| formula | symmetry | system | theory | remark | result |
|---|---|---|---|---|---|
| monoclinic Ba2CaPb3S6 | No. 12 | - | r²SCAN+rVV10+SOC | - | volume per atom 28 Å^3/atom |
| rhombohedral Sr2PtCu | No. 160 | - | optB88-vdW | - | density of states within about 0.2 eV of the Fermi energy 0.628 states/eV per atom; mean magnitude of the group velocity on the Fermi surface 4.635 10⁵ m/s |
| monoclinic Ag2HgSiSe3Te | No. 8 | - | PBEsol | - | density of states within about 0.2 eV of the Fermi energy 0.063 states/eV per atom; polycrystalline shear modulus in the Voigt-Reuss-Hill approximation 14.52 GPa; VRH-averaged elastic modulus E 39.46 GPa; ν_H 0.359; longitudinal wave speed c_L in a polycrystal 3.219 km/s; transverse sound velocity v_t of the polycrystalline aggregate 1.508 km/s |
| Zr2Ta3Nb3O12 | P1 | - | SevenNet-0 (machine-learned potential) | - | heat of formation -2.6 eV/atom |
| Sc2InAl3N6 | P-3m1 | +1.6% biaxial strain in the (0001) plane | GAM | - | volume per atom 11 Å^3/atom |
| hexagonal ZnRuAs | No. 189 | - | PBEsol+DMFT | - | calculated electronic band gap 0.0 eV |
| rhombohedral RbCd4P2As | No. 166 | - | MACE-MPA-0 (machine-learned potential) | - | polycrystalline shear modulus in the Voigt-Reuss-Hill approximation 16.42 GPa; VRH-averaged elastic modulus E 42.89 GPa; elastic stiffness c11 70.82 GPa; elastic stiffness c12 34.08 GPa; elastic stiffness c13 21.87 GPa; elastic stiffness c33 46.49 GPa |
| HgSbP | Cm | -0.8% uniaxial strain along [010] | r²SCAN+D3(BJ) | without LO-TO splitting | highest-frequency Γ mode without LO–TO splitting 358 cm-1 |
| zinc blende GaN | - | +2.4% equibiaxial strain in (110) | PBEsol | - | E(ε) − E(0) 15.90 meV per atom; average in-plane normal stress (+ tensile, − compressive) 9.199 GPa |
| FeCo2Mg4 | I4/mmm | - | PBEsol | without LO-TO splitting | highest-frequency Γ mode without LO–TO splitting 352 cm-1 |
| tetragonal LiZnPO4 | No. 82 | - | PBEsol | - | lowest ω_opt(Γ) (< 0 if imaginary) 165.6 cm-1; orientationally averaged electronic relative permittivity ε_r,∞ 2.734; polarization-averaged long-wavelength refractive index 1.654; refractive index difference n_e − n_o 0.021 |
| TaAu6Al | P4/mmm | on the lattice of TaPt6Al | r2SCAN | without LO-TO splitting | highest-frequency Γ mode without LO–TO splitting 258 cm-1 |
| monoclinic Hf2SiGe3N8 | No. 12 | - | PBEsol | - | transverse sound velocity v_t of the polycrystalline aggregate 4.048 km/s; Debye temperature from elastic constants 604.6 K |
| half-Heusler LiZnAs | No. 216 | - | PBEsol | - | volume per atom 17 Å^3/atom |
| orthorhombic MgGePN | No. 24 | - | LDA | - | longitudinal wave speed c_L in a polycrystal 6.437 km/s; transverse sound velocity v_t of the polycrystalline aggregate 3.481 km/s; Debye temperature from elastic constants 462.1 K |
| rhombohedral LuOF | No. 166 | - | PBEsol | - | ω_max(Γ) of the simulation cell 574.3 cm-1 |